Simulation summary

* hexagonal B₂Ir₃Yb (space group P6/mmm, No. 191): r²SCAN EFG Vzz (Ir) -4.95 ×10²¹ V/m², asymmetry parameter of the electric field gradient at Ir 0.83, abs(CQ) for Ir 97.7 MHz, highest zero-field quadrupole resonance frequency of the Ir nuclei 54.1 MHz, EFG Vzz (B) 0.13 ×10²¹ V/m²
* orthorhombic Au₂Zn₉Zr₃ (space group Immm, No. 71): r²SCAN EFG Vzz (Au) -14.3 ×10²¹ V/m², asymmetry parameter of the electric field gradient at Au 0.16, abs(CQ) for Au 189 MHz, highest zero-field quadrupole resonance frequency of the Au nuclei 94.8 MHz